At the r²SCAN level, Cu3AgO2 (R-3m) (remark: doubtful: the cell and its end members may not have kept one structure) shows an excess enthalpy over a mechanical mixture of Pn-3m Cu₂O and Pn-3m Ag₂O of -35.15 meV/atom.